Task: estimate the vdW-DF-C09 result for the point defect Ti_V (site 1 of 2) in VSb2Se4 [P-1, triclinic] (1/4 substitution) (remark: doubtful: it includes the strain energy of another functional's geometry).
Answer: substitution energy -0.75 eV

Task: estimate the r²SCAN+SOC result for the point defect Ge_Al in Y3Zn9Al2 [C2/m, monoclinic] (1/4 substitution) (remark: doubtful: it includes the strain energy of another functional's geometry).
Answer: substitution energy 0.12 eV

Q: What does r2SCAN give for the point defect Mo_Ti in Ti4Co7Ge6 [Im-3m, cubic] (1/8 substitution) (remark: doubtful: the cells may be in different spin or electronic states, so their differences needn't come from the stated change)?
A: The substitution energy is 1.90 eV.

Q: What does PBEsol give for Ag substituting for Ta in L12 TaRh3 [Pm-3m] (1 in 8)?
A: The substitution energy is 3.64 eV.

Task: estimate the r²SCAN+SOC result for the point defect In_Ga (13-fold site) in BaPtPd2Ga4 [R-3m, rhombohedral] (1/16 substitution).
Answer: substitution energy 0.18 eV

Q: What does PBEsol give for the point defect Mn_Cu in CuAl2O4 [I4_1/amd, tetragonal] (1/4 substitution)?
A: The substitution energy is -2.21 eV.

Task: estimate the HSE06 result for the point defect Mo_V in L21 VNi2Ga (1/8 substitution) (remark: doubtful: it includes the strain energy of another functional's geometry).
Answer: substitution energy 0.94 eV

Task: estimate the MACE-MPA-0 (machine-learned potential) result for Li substituting for Ga (next to 8 Ga and 1 Ge) in Ga8Ge [C2/m] (1 in 24) (remark: doubtful).
Answer: substitution energy -0.50 eV

Task: estimate the LDA result for Ir substituting for Te in hexagonal GaTe [P63/mmc] (1 in 16) (remark: doubtful: it includes the strain energy of another functional's geometry).
Answer: substitution energy 2.86 eV

Q: What does HSE06 give for the point defect Ag_Ru in LaYRuPd [F-43m, cubic] (1/8 substitution) (remark: doubtful)?
A: The substitution energy is -0.15 eV.

Task: estimate the LDA result for the point defect Cl_Se (next to 1 Sn and 2 Zr) in ZrSnS2Se2 [C2/m, monoclinic] (1/8 substitution) (remark: doubtful: it includes the strain energy of another functional's geometry).
Answer: substitution energy -1.80 eV

Q: What does PBEsol give for the point defect Pb_K in cubic KTaO3 (1/8 substitution) (remark: doubtful)?
A: The substitution energy is 2.26 eV.